Computed values

MEAM (force field) gives wurtzite AlN in P63mc (+1.5% shear strain between [0001] and [1-100]) a strain energy per atom of 0.506 meV atom⁻¹ and a shear stress of 1.034 GPa.

SevenNet-l3i5+D3(BJ) (machine-learned potential) gives ScGaAl2N4 in Cm ([001] axis strained uniaxially by -2%) a strain energy per atom of 2.933 meV atom⁻¹ and a uniaxial stress σ (positive in tension) of -3.987 GPa.

r2SCAN-L predicts that barium zirconium oxide in I4/mcm (ε_biax = -1.5% in the (001) plane) has a strain energy per atom of 7.041 meV atom⁻¹ and an average in-plane stress (σxx + σyy)/2 (tensile > 0) of -4.647 GPa.

r2SCAN+SOC predicts that In3BN3P in P3m1 (+1% biaxial strain in the (11-20) plane) has a strain energy per atom of 2.579 meV atom⁻¹ and an average in-plane stress (σxx + σyy)/2 (tensile > 0) of 2.803 GPa.

DFT-PBEsol gives rutile SnO2 in P42/mnm (+2.4% biaxial strain in the (110) plane) a strain energy per atom of 20.32 meV atom⁻¹ and an average in-plane stress (σxx + σyy)/2 (tensile > 0) of 10.72 GPa.

DFT (r2SCAN) gives Hf2GeN4 in I-42d (ε = +2.4% along [001], all other strain components zero) a strain energy per atom of 6.279 meV atom⁻¹ and a uniaxial stress σ (positive in tension) of 6.246 GPa.

rVV10 gives Hf2PtSe3Te3 in Cm ([010] axis strained uniaxially by -3%) a strain energy per atom of 7.074 meV atom⁻¹ and a uniaxial stress σ (positive in tension) of -2.740 GPa.

DFT (r2SCAN) gives Be4SO3 in Amm2 (ε_biax = +2% in the (001) plane) a strain energy per atom of 7.347 meV atom⁻¹ and an average in-plane stress (σxx + σyy)/2 (tensile > 0) of 6.426 GPa.